amorphous Sb40S50Te10 by r²SCAN+rVV10 (remark: a learned potential made the glass; this method failed its lab check; its conductivities tend to be low) → 100 K thermal conductivity by the Allen-Feldman (AF) method 0.162 W/(m K), 150 K thermal conductivity by the Allen-Feldman (AF) method 0.181 W/(m K), 200 K thermal conductivity by the Allen-Feldman (AF) method 0.191 W/(m K), 250 K thermal conductivity by the Allen-Feldman (AF) method 0.196 W/(m K), 400 K thermal conductivity by the Allen-Feldman (AF) method 0.203 W/(m K), 500 K thermal conductivity by the Allen-Feldman (AF) method 0.204 W/(m K)
glassy Al0.59Si0.22La0.19O1.61 by r²SCAN+rVV10 (remark: a learned potential made the glass; this method failed its lab check; its conductivities tend to be low) → 100 K thermal conductivity by the Allen-Feldman (AF) method 0.419 W/(m K), 150 K thermal conductivity by the Allen-Feldman (AF) method 0.607 W/(m K), 200 K thermal conductivity by the Allen-Feldman (AF) method 0.744 W/(m K), 250 K thermal conductivity by the Allen-Feldman (AF) method 0.842 W/(m K), 400 K thermal conductivity by the Allen-Feldman (AF) method 1.01 W/(m K), 500 K thermal conductivity by the Allen-Feldman (AF) method 1.06 W/(m K)
glassy Te0.64As0.21Si0.15 by r²SCAN+rVV10 (remark: a learned potential made the glass; this method failed its lab check; its conductivities tend to be low) → 600 K thermal conductivity by the Allen-Feldman (AF) method 0.115 W/(m K)
amorphous Ta47Lu27Hf26 oxide by r²SCAN+rVV10 (remark: a learned potential made the glass; this method failed its lab check; its conductivities tend to be low) → 600 K thermal conductivity by the Allen-Feldman (AF) method 0.841 W/(m K)
glassy silicon aluminum oxynitride (Si0.51Al0.49O1.457N0.199) by r²SCAN+rVV10 (remark: a learned potential made the glass; this method failed its lab check; its conductivities tend to be low) → 600 K thermal conductivity by the Allen-Feldman (AF) method 1.35 W/(m K)
glassy Si0.58Ca0.33Zr0.09O1.67 by r²SCAN+rVV10 (remark: a learned potential made the glass; this method failed its lab check; its conductivities tend to be low) → 100 K thermal conductivity by the Allen-Feldman (AF) method 0.437 W/(m K), 150 K thermal conductivity by the Allen-Feldman (AF) method 0.589 W/(m K), 200 K thermal conductivity by the Allen-Feldman (AF) method 0.686 W/(m K), 250 K thermal conductivity by the Allen-Feldman (AF) method 0.753 W/(m K), 400 K thermal conductivity by the Allen-Feldman (AF) method 0.867 W/(m K), 500 K thermal conductivity by the Allen-Feldman (AF) method 0.907 W/(m K)
glassy Al0.69Ba0.17Hf0.14O1.49 by r²SCAN+rVV10 (remark: a learned potential made the glass; this method failed its lab check; its conductivities tend to be low) → 600 K thermal conductivity by the Allen-Feldman (AF) method 0.947 W/(m K)
glassy Si0.89Ba0.11Ox by r²SCAN+rVV10 (remark: a learned potential made the glass; this method failed its lab check; its conductivities tend to be low) → 100 K thermal conductivity by the Allen-Feldman (AF) method 0.406 W/(m K), 150 K thermal conductivity by the Allen-Feldman (AF) method 0.559 W/(m K), 200 K thermal conductivity by the Allen-Feldman (AF) method 0.668 W/(m K), 250 K thermal conductivity by the Allen-Feldman (AF) method 0.747 W/(m K), 400 K thermal conductivity by the Allen-Feldman (AF) method 0.893 W/(m K), 500 K thermal conductivity by the Allen-Feldman (AF) method 0.947 W/(m K)
glassy As0.43Te0.32Se0.25 by r²SCAN+rVV10 (remark: a learned potential made the glass; this method failed its lab check; its conductivities tend to be low) → 600 K thermal conductivity by the Allen-Feldman (AF) method 0.133 W/(m K)
glassy Hf0.85Ta0.09Si0.06Ox by r²SCAN+rVV10 (remark: a learned potential made the glass; this method failed its lab check; its conductivities tend to be low) → 100 K thermal conductivity by the Allen-Feldman (AF) method 0.408 W/(m K), 150 K thermal conductivity by the Allen-Feldman (AF) method 0.566 W/(m K), 200 K thermal conductivity by the Allen-Feldman (AF) method 0.689 W/(m K), 250 K thermal conductivity by the Allen-Feldman (AF) method 0.779 W/(m K), 400 K thermal conductivity by the Allen-Feldman (AF) method 0.927 W/(m K), 500 K thermal conductivity by the Allen-Feldman (AF) method 0.974 W/(m K)
glassy barium-titanium-oxygen (20 at.% Ba, 20 at.% Ti and 60 at.% O) by r²SCAN+rVV10 (remark: a learned potential made the glass; this method failed its lab check; its conductivities tend to be low) → 100 K thermal conductivity by the Allen-Feldman (AF) method 0.316 W/(m K), 150 K thermal conductivity by the Allen-Feldman (AF) method 0.394 W/(m K), 200 K thermal conductivity by the Allen-Feldman (AF) method 0.448 W/(m K), 250 K thermal conductivity by the Allen-Feldman (AF) method 0.488 W/(m K), 400 K thermal conductivity by the Allen-Feldman (AF) method 0.554 W/(m K), 500 K thermal conductivity by the Allen-Feldman (AF) method 0.576 W/(m K)
glassy La0.59Hf0.29Al0.12O1.65 by r²SCAN+rVV10 (remark: a learned potential made the glass; this method failed its lab check; its conductivities tend to be low) → 100 K thermal conductivity by the Allen-Feldman (AF) method 0.400 W/(m K), 150 K thermal conductivity by the Allen-Feldman (AF) method 0.537 W/(m K), 200 K thermal conductivity by the Allen-Feldman (AF) method 0.632 W/(m K), 250 K thermal conductivity by the Allen-Feldman (AF) method 0.696 W/(m K), 400 K thermal conductivity by the Allen-Feldman (AF) method 0.791 W/(m K), 500 K thermal conductivity by the Allen-Feldman (AF) method 0.819 W/(m K)
glassy In0.4Sn0.23Zn0.23W0.14O1.71 by r²SCAN+rVV10 (remark: a learned potential made the glass; this method failed its lab check; its conductivities tend to be low) → 100 K thermal conductivity by the Allen-Feldman (AF) method 0.396 W/(m K), 150 K thermal conductivity by the Allen-Feldman (AF) method 0.514 W/(m K), 200 K thermal conductivity by the Allen-Feldman (AF) method 0.595 W/(m K), 250 K thermal conductivity by the Allen-Feldman (AF) method 0.651 W/(m K), 400 K thermal conductivity by the Allen-Feldman (AF) method 0.739 W/(m K), 500 K thermal conductivity by the Allen-Feldman (AF) method 0.765 W/(m K)
glassy Hf0.56Al0.35Si0.09O1.82 by r²SCAN+rVV10 (remark: a learned potential made the glass; this method failed its lab check; its conductivities tend to be low) → 600 K thermal conductivity by the Allen-Feldman (AF) method 0.980 W/(m K)
amorphous Al38La32Hf30 oxide by r²SCAN+rVV10 (remark: a learned potential made the glass; this method failed its lab check; its conductivities tend to be low) → 100 K thermal conductivity by the Allen-Feldman (AF) method 0.374 W/(m K), 150 K thermal conductivity by the Allen-Feldman (AF) method 0.521 W/(m K), 200 K thermal conductivity by the Allen-Feldman (AF) method 0.632 W/(m K), 250 K thermal conductivity by the Allen-Feldman (AF) method 0.712 W/(m K), 400 K thermal conductivity by the Allen-Feldman (AF) method 0.841 W/(m K), 500 K thermal conductivity by the Allen-Feldman (AF) method 0.882 W/(m K)
glassy Se0.72Te0.23Sb0.05 by r²SCAN+rVV10 (remark: a learned potential made the glass; this method failed its lab check; its conductivities tend to be low) → 600 K thermal conductivity by the Allen-Feldman (AF) method 0.139 W/(m K)
glassy Hf0.7Y0.3O1.85 by r²SCAN+rVV10 (remark: a learned potential made the glass; this method failed its lab check; its conductivities tend to be low) → 100 K thermal conductivity by the Allen-Feldman (AF) method 0.435 W/(m K), 150 K thermal conductivity by the Allen-Feldman (AF) method 0.596 W/(m K), 200 K thermal conductivity by the Allen-Feldman (AF) method 0.713 W/(m K), 250 K thermal conductivity by the Allen-Feldman (AF) method 0.796 W/(m K), 400 K thermal conductivity by the Allen-Feldman (AF) method 0.927 W/(m K), 500 K thermal conductivity by the Allen-Feldman (AF) method 0.966 W/(m K)
glassy Al0.47Si0.29P0.15Li0.09O1.7 by r²SCAN+rVV10 (remark: a learned potential made the glass; this method failed its lab check; its conductivities tend to be low) → 100 K thermal conductivity by the Allen-Feldman (AF) method 0.444 W/(m K), 150 K thermal conductivity by the Allen-Feldman (AF) method 0.641 W/(m K), 200 K thermal conductivity by the Allen-Feldman (AF) method 0.782 W/(m K), 250 K thermal conductivity by the Allen-Feldman (AF) method 0.884 W/(m K), 400 K thermal conductivity by the Allen-Feldman (AF) method 1.06 W/(m K), 500 K thermal conductivity by the Allen-Feldman (AF) method 1.12 W/(m K)
glassy Te0.64Ge0.29Sb0.07 by r²SCAN+rVV10 (remark: a learned potential made the glass; this method failed its lab check; its conductivities tend to be low) → 600 K thermal conductivity by the Allen-Feldman (AF) method 0.140 W/(m K)
amorphous Al54La31Si15 oxide by r²SCAN+rVV10 (remark: a learned potential made the glass; this method failed its lab check; its conductivities tend to be low) → 100 K thermal conductivity by the Allen-Feldman (AF) method 0.389 W/(m K), 150 K thermal conductivity by the Allen-Feldman (AF) method 0.552 W/(m K), 200 K thermal conductivity by the Allen-Feldman (AF) method 0.669 W/(m K), 250 K thermal conductivity by the Allen-Feldman (AF) method 0.753 W/(m K), 400 K thermal conductivity by the Allen-Feldman (AF) method 0.891 W/(m K), 500 K thermal conductivity by the Allen-Feldman (AF) method 0.936 W/(m K)
amorphous Zn66Si26W8 oxide by r²SCAN+rVV10 (remark: a learned potential made the glass; this method failed its lab check; its conductivities tend to be low) → 100 K thermal conductivity by the Allen-Feldman (AF) method 0.374 W/(m K), 150 K thermal conductivity by the Allen-Feldman (AF) method 0.470 W/(m K), 200 K thermal conductivity by the Allen-Feldman (AF) method 0.531 W/(m K), 250 K thermal conductivity by the Allen-Feldman (AF) method 0.573 W/(m K), 400 K thermal conductivity by the Allen-Feldman (AF) method 0.644 W/(m K), 500 K thermal conductivity by the Allen-Feldman (AF) method 0.668 W/(m K)
glassy hafnium lanthanum scandium oxynitride (Hf0.51La0.29Sc0.2O0.702N0.702) by r²SCAN+rVV10 (remark: a learned potential made the glass; this method failed its lab check; its conductivities tend to be low) → 100 K thermal conductivity by the Allen-Feldman (AF) method 0.386 W/(m K), 150 K thermal conductivity by the Allen-Feldman (AF) method 0.520 W/(m K), 200 K thermal conductivity by the Allen-Feldman (AF) method 0.620 W/(m K), 250 K thermal conductivity by the Allen-Feldman (AF) method 0.691 W/(m K), 400 K thermal conductivity by the Allen-Feldman (AF) method 0.803 W/(m K), 500 K thermal conductivity by the Allen-Feldman (AF) method 0.837 W/(m K)
glassy Hf0.51Nb0.31Y0.18O2.06 by r²SCAN+rVV10 (remark: a learned potential made the glass; this method failed its lab check; its conductivities tend to be low) → 600 K thermal conductivity by the Allen-Feldman (AF) method 0.988 W/(m K)
glassy Se0.44Ga0.28Si0.2Ge0.08 by r²SCAN+rVV10 (remark: a learned potential made the glass; this method failed its lab check; its conductivities tend to be low) → 100 K thermal conductivity by the Allen-Feldman (AF) method 0.208 W/(m K), 150 K thermal conductivity by the Allen-Feldman (AF) method 0.228 W/(m K), 200 K thermal conductivity by the Allen-Feldman (AF) method 0.237 W/(m K), 250 K thermal conductivity by the Allen-Feldman (AF) method 0.242 W/(m K), 400 K thermal conductivity by the Allen-Feldman (AF) method 0.247 W/(m K), 500 K thermal conductivity by the Allen-Feldman (AF) method 0.249 W/(m K)
glassy S0.61Sb0.21Te0.18 by r²SCAN+rVV10 (remark: a learned potential made the glass; this method failed its lab check; its conductivities tend to be low) → 600 K thermal conductivity by the Allen-Feldman (AF) method 0.174 W/(m K)
glassy Ge0.5Se0.27Te0.23 by r²SCAN+rVV10 (remark: a learned potential made the glass; this method failed its lab check; its conductivities tend to be low) → 600 K thermal conductivity by the Allen-Feldman (AF) method 0.197 W/(m K)
glassy silicon yttrium oxynitride (Si0.82Y0.18O0.975N0.623) by r²SCAN+rVV10 (remark: a learned potential made the glass; this method failed its lab check; its conductivities tend to be low) → 100 K thermal conductivity by the Allen-Feldman (AF) method 0.399 W/(m K), 150 K thermal conductivity by the Allen-Feldman (AF) method 0.586 W/(m K), 200 K thermal conductivity by the Allen-Feldman (AF) method 0.723 W/(m K), 250 K thermal conductivity by the Allen-Feldman (AF) method 0.826 W/(m K), 400 K thermal conductivity by the Allen-Feldman (AF) method 1.01 W/(m K), 500 K thermal conductivity by the Allen-Feldman (AF) method 1.08 W/(m K)
glassy silicon aluminum oxynitride (Si0.51Al0.49O1.048N0.471) by r²SCAN+rVV10 (remark: a learned potential made the glass; this method failed its lab check; its conductivities tend to be low) → 600 K thermal conductivity by the Allen-Feldman (AF) method 1.53 W/(m K)
amorphous Sb59Si8Te28Se5 by r²SCAN+rVV10 (remark: a learned potential made the glass; this method failed its lab check; its conductivities tend to be low) → 600 K thermal conductivity by the Allen-Feldman (AF) method 0.148 W/(m K)
glassy Zn0.42Ge0.29W0.2Ga0.09O1.74 by r²SCAN+rVV10 (remark: a learned potential made the glass; this method failed its lab check; its conductivities tend to be low) → 600 K thermal conductivity by the Allen-Feldman (AF) method 0.692 W/(m K)
glassy silicon aluminum oxynitride (Si0.62Al0.38O1.431N0.253) by r²SCAN+rVV10 (remark: a learned potential made the glass; the cells have voids; this method failed its lab check; its conductivities tend to be low) → 600 K thermal conductivity by the Allen-Feldman (AF) method 1.32 W/(m K)
glassy Ti0.51Al0.31Nb0.18O1.94 by r²SCAN+rVV10 (remark: a learned potential made the glass; this method failed its lab check; its conductivities tend to be low) → 600 K thermal conductivity by the Allen-Feldman (AF) method 1.36 W/(m K)